Calculated properties

formula  system  method  total spin population on the Mg atoms [electrons]  total spin population on the O atoms [electrons]  total spin population on the Ti atoms [electrons]
MgO  Ti substitutional on Mg neighboring a vacancy on the O sublattice (TiMg–VO), charge 0, spin 1, about C4v symmetry  PBEsol on HSE06 geometries  0.21  0.24  1.55